We ran ωB97X-D3(BJ) on the gas-phase oxidative addition Ir(C2H4)Cp + HBr → IrH(C2H4)CpBr and found that its Hirshfeld charge on Ir in the product is 0.18 e.
We ran ωB97X-D3(BJ) on the gas-phase oxidative addition Ir(Me-amd)(CO) + CH4 → IrH(Me-amd)(CH3)(CO) (Me-amd: N,N'-dimethylacetamidinate) and found that its Hirshfeld charge on Ir in the product is 0.20 e.